crystal & case & method & remark & activation energy for diffusion [eV] \\
\hline
an extra F atom in amorphous TiSi & mean over cells, without zero-point energy & r2SCAN meta-GGA & not checked against measurements; a site's energy may be too low, if the glass itself settled; a most stable site has a host atom moved to another place, and a lower one may have been missed; a saddle's energy may be too low, if the glass itself settled; for H in metallic glasses such barriers are mostly above the measured ones; a learned potential made the glass & 1.94 \\
added oxygen atom in amorphous Ta$_4$N$_5$ & in one cell, at the highest saddle of the easiest endless path, with nearby atoms Ta 1.96, Ta 2.05, Ta 2.11, N 2.15 Å away, without zero-point energy & RPBE on rescaled r2SCAN geometries & not checked against measurements; a most stable site has a host atom moved to another place, and a lower one may have been missed; for H in metallic glasses such barriers are mostly above the measured ones; a learned potential made the glass & 3.06 \\
added nitrogen atom in amorphous Ta$_{36}$Si$_{14}$N$_{50}$ & in one simulation cell, at the highest saddle point of the most favorable long-range diffusion path, 1.89, 1.99 and 2.23 Å from neighboring Ta atoms, excluding zero-point energy & PBEsol on rescaled r2SCAN geometries & not checked against measurements; the glass itself settled at a site, which makes this unsure; a saddle's energy may be too low, if the glass itself settled; exchange with the host's own atoms wasn't searched, and may be easier; for H in metallic glasses such barriers are mostly above the measured ones; a learned potential made the glass & 2.86 \\
added chlorine atom in amorphous Ta$_4$N$_5$ & in one cell, at the highest saddle of the easiest endless path, with nearby atoms Ta 2.36, N 2.38, N 2.43, N 2.52, N 2.52, Ta 2.58, Ta 2.63, Ta 2.99 Å away, without zero-point energy & r2SCAN meta-GGA & not checked against measurements; a most stable site has a host atom moved to another place, and a lower one may have been missed; for H in metallic glasses such barriers are mostly above the measured ones; a learned potential made the glass & 3.83 \\
added chlorine atom in amorphous Ti$_{42}$Si$_8$N$_{50}$ & in one cell, at the highest saddle of the easiest endless path, with nearby atoms Si 2.08, Ti 2.35, Ti 2.67, Ti 2.73 Å away, without zero-point energy & RPBE on rescaled r2SCAN geometries & not checked against measurements; the glass itself settled at a site, which makes this unsure; a site's energy may be too low, if the glass itself settled; the glass itself settled at a saddle, which makes this unsure; a most stable site has a host atom moved to another place, and a lower one may have been missed; for H in metallic glasses such barriers are mostly above the measured ones; a learned potential made the glass & 3.47 \\
added hydrogen atom in amorphous W$_2$N & averaged over supercells, no ZPE correction & r2SCAN meta-GGA & not checked against measurements; the glass itself settled at a site, which makes this unsure; for H in metallic glasses such barriers are mostly above the measured ones; a learned potential made the glass & 1.11 \\
an extra O atom in amorphous Ir45Ta55 & in one cell, at the highest saddle of the easiest endless path, with nearby atoms Ta 2.01, Ta 2.04, Ta 2.12, Ir 2.21 Å away, without zero-point energy & PBEsol on rescaled r2SCAN geometries & not checked against measurements; a site's energy may be too low, if the glass itself settled; for H in metallic glasses such barriers are mostly above the measured ones; a learned potential made the glass & 2.00 \\
an extra Cl atom in amorphous Ta2N & mean over cells, without zero-point energy & r2SCAN meta-GGA & not checked against measurements; the glass itself settled at a site, which makes this unsure; a saddle's energy may be too low, if the glass itself settled; a most stable site has a host atom moved to another place, and a lower one may have been missed; an unconverged hop may be higher; a cell of the glass isn't fully settled; for H in metallic glasses such barriers are mostly above the measured ones; a learned potential made the glass & 3.77 \\
an extra O atom in amorphous Ta2N & in one cell, at the highest saddle of the easiest endless path, with nearby atoms Ta 1.92, Ta 1.97, Ta 2.03 Å away, without zero-point energy & r2SCAN meta-GGA & not checked against measurements; a most stable site has a host atom moved to another place, and a lower one may have been missed; for H in metallic glasses such barriers are mostly above the measured ones; a learned potential made the glass & 2.08 \\
added fluorine atom in amorphous Ta$_2$N & in one cell, at the highest saddle of the easiest endless path, with nearby atoms Ta 2.08, Ta 2.10, Ta 2.12, N 2.38, Ta 2.54 Å away, without zero-point energy & r2SCAN meta-GGA & not checked against measurements; a most stable site has a host atom moved to another place, and a lower one may have been missed; for H in metallic glasses such barriers are mostly above the measured ones; a learned potential made the glass & 2.79 \\
added chlorine atom in amorphous Ru$_{50}$Ta$_{50}$ & in one cell, at the highest saddle of the easiest endless path, with nearby atoms Ru 2.24, Ta 2.32, Ta 2.36, Ta 2.37, Ru 2.68, Ta 2.92 Å away, without zero-point energy & PBEsol on rescaled r2SCAN geometries & not checked against measurements; a site's energy may be too low, if the glass itself settled; an unconverged hop may be higher; for H in metallic glasses such barriers are mostly above the measured ones; a learned potential made the glass & 2.08 \\